Crystal & Space group & System & Method & Remark & Result \\
\hline
zinc-blende AlAs & - & $\mathrm{Vac_{Al}}$–$\mathrm{Te_{As}}$ center, minimum-energy configuration at every charge state & r2SCAN & not checked against measurements & P$_{min}$ (q = -2, E$_{F}$ at VBM), lowest principal value of the elastic dipole tensor P$_{ij}$ (P > 0 for expansion) -2.0 eV; P$_{2}$ (principal elastic dipole components ordered P$_{1}$ ≤ P$_{2}$ ≤ P$_{3}$, positive = expansive), q = -2, E$_{F}$ = E$_{VBM}$ 0.1 eV; largest principal value of the elastic dipole tensor in charge state -2 with the Fermi level at the VBM (positive for lattice expansion) 0.1 eV \\
4H-SiC & P6$_{3}$mc, #186 & $\mathrm{O_{i}}$–$\mathrm{S_{C}}$ center, minimum-energy configuration at every charge state & HSE06 & not checked against measurements & lowest principal elastic dipole moment at charge 0 (positive sign: defect expands the lattice) 23.8 eV; median of the three elastic dipole tensor eigenvalues for the defect with charge 0 (positive when the crystal tends to expand) 24.9 eV; highest principal component of the elastic dipole tensor, P$_{max}$ (charge state 0, positive for expansion of the host) 28.5 eV \\
bixbyite In2O3 & Ia-3 & Sn on In's site next to Zn on In's site, in its lowest form at each charge & HSE06 & not checked against measurements & lowest principal elastic dipole moment at charge 0 (positive sign: defect expands the lattice) -7.9 eV; median of the three elastic dipole tensor eigenvalues for the defect with charge 0 (positive when the crystal tends to expand) -6.1 eV; highest principal component of the elastic dipole tensor, P$_{max}$ (charge state 0, positive for expansion of the host) -4.8 eV \\
c-Si & - & $\mathrm{Cr_{i}}$–$\mathrm{Al_{Si}}$ center, minimum-energy configuration at every charge state & r2SCAN & - & lowest principal elastic dipole moment at charge 0 (positive sign: defect expands the lattice) 6.2 eV; median of the three elastic dipole tensor eigenvalues for the defect with charge 0 (positive when the crystal tends to expand) 6.2 eV; highest principal component of the elastic dipole tensor, P$_{max}$ (charge state 0, positive for expansion of the host) 8.3 eV \\
2H-AlN & - & $\mathrm{Sc_{Al}}$–$\mathrm{S_{N}}$ center, minimum-energy configuration at every charge state & HSE06 & not checked against measurements & P$_{min}$ (q = +1, E$_{F}$ at VBM), lowest principal value of the elastic dipole tensor P$_{ij}$ (P > 0 for expansion) 23.8 eV; P$_{2}$ (principal elastic dipole components ordered P$_{1}$ ≤ P$_{2}$ ≤ P$_{3}$, positive = expansive), q = +1, E$_{F}$ = E$_{VBM}$ 25.1 eV; largest principal value of the elastic dipole tensor in charge state +1 with the Fermi level at the VBM (positive for lattice expansion) 25.1 eV \\
monoclinic HfO2 & P21/c & In on Hf's site next to interstitial Li, in its lowest form at each charge & r2SCAN & not checked against measurements & lowest principal elastic dipole moment at charge 0 (positive sign: defect expands the lattice) 2.5 eV; median of the three elastic dipole tensor eigenvalues for the defect with charge 0 (positive when the crystal tends to expand) 4.9 eV; highest principal component of the elastic dipole tensor, P$_{max}$ (charge state 0, positive for expansion of the host) 11.2 eV \\
α-Al$_{2}$O$_{3}$ & - & $\mathrm{La_{Al}}$–$\mathrm{Hf_{Al}}$ center, minimum-energy configuration at every charge state & HSE06 & the supercell may bias an open shell's anisotropy; not checked against measurements & lowest principal elastic dipole moment at charge 0 (positive sign: defect expands the lattice) 32.3 eV; median of the three elastic dipole tensor eigenvalues for the defect with charge 0 (positive when the crystal tends to expand) 57.5 eV; highest principal component of the elastic dipole tensor, P$_{max}$ (charge state 0, positive for expansion of the host) 57.5 eV \\
diamond-cubic Ge & Fd-3m & S on Ge's site next to Sn on Ge's site, in its lowest form at each charge & HSE06 & - & P$_{min}$ (q = +2, E$_{F}$ at VBM), lowest principal value of the elastic dipole tensor P$_{ij}$ (P > 0 for expansion) 5.6 eV; P$_{2}$ (principal elastic dipole components ordered P$_{1}$ ≤ P$_{2}$ ≤ P$_{3}$, positive = expansive), q = +2, E$_{F}$ = E$_{VBM}$ 6.5 eV; largest principal value of the elastic dipole tensor in charge state +2 with the Fermi level at the VBM (positive for lattice expansion) 6.5 eV \\
cubic GaAs & - & $\mathrm{Ga_{As}}$–$\mathrm{B_{Ga}}$ center, minimum-energy configuration at every charge state & HSE06 & - & P$_{min}$ (q = -1, E$_{F}$ at VBM), lowest principal value of the elastic dipole tensor P$_{ij}$ (P > 0 for expansion) -11.9 eV; P$_{2}$ (principal elastic dipole components ordered P$_{1}$ ≤ P$_{2}$ ≤ P$_{3}$, positive = expansive), q = -1, E$_{F}$ = E$_{VBM}$ -6.7 eV; largest principal value of the elastic dipole tensor in charge state -1 with the Fermi level at the VBM (positive for lattice expansion) -5.5 eV \\
HfZrO4 & Pc & N on O's site next to Y on Hf's site, an ordered alloy, in its lowest form at each charge & HSE06 & not checked against measurements & P$_{min}$ (q = +2, E$_{F}$ at VBM), lowest principal value of the elastic dipole tensor P$_{ij}$ (P > 0 for expansion) 9.4 eV; P$_{2}$ (principal elastic dipole components ordered P$_{1}$ ≤ P$_{2}$ ≤ P$_{3}$, positive = expansive), q = +2, E$_{F}$ = E$_{VBM}$ 19.6 eV; largest principal value of the elastic dipole tensor in charge state +2 with the Fermi level at the VBM (positive for lattice expansion) 20.6 eV \\
cubic Sc2O3 & Ia-3 & Zr on Sc's site next to a vacancy of O, in its lowest form at each charge & HSE06 & not checked against measurements & P$_{min}$ (q = -1, E$_{F}$ at VBM), lowest principal value of the elastic dipole tensor P$_{ij}$ (P > 0 for expansion) 2.6 eV; P$_{2}$ (principal elastic dipole components ordered P$_{1}$ ≤ P$_{2}$ ≤ P$_{3}$, positive = expansive), q = -1, E$_{F}$ = E$_{VBM}$ 3.8 eV; largest principal value of the elastic dipole tensor in charge state -1 with the Fermi level at the VBM (positive for lattice expansion) 7.1 eV \\
β-Ga2O3 & C2/m & N on O's site next to interstitial Ga, in its lowest form at each charge & r2SCAN & not checked against measurements & lowest principal elastic dipole moment at charge 0 (positive sign: defect expands the lattice) 21.6 eV; median of the three elastic dipole tensor eigenvalues for the defect with charge 0 (positive when the crystal tends to expand) 23.3 eV; highest principal component of the elastic dipole tensor, P$_{max}$ (charge state 0, positive for expansion of the host) 29.8 eV \\